Computed values

compound; symmetry; case; method; remark; principal ¹¹⁹Sn hyperfine coupling constant of smallest magnitude [MHz]; principal ¹¹⁹Sn hyperfine coupling constant of intermediate magnitude [MHz]; tin-119 hyperfine tensor eigenvalue with the largest absolute value [MHz]
rutile SnO2; P42/mnm; Al on Sn's site next to Nb on Sn's site, charge +1, spin 1/2, about Cs symmetry, nucleus: Sn with 6 O at 2.01 to 2.22 Å, 2.22 Å from the atom with the most spin; HSE06; the isotropic part lacks core polarization; 85.7; 88.4; 101
monoclinic HfO2; P21/c; Al on Hf's site next to Sn on Hf's site, charge 0, spin 1/2, about C1 symmetry, nucleus: Sn with 7 O at 2.03 to 2.37 Å, part of the defect, 2.28 Å from the atom with the most spin; HSE06; "a lower, rearranged state exists; the isotropic part lacks core polarization"; 68.3; 73.2; 83.1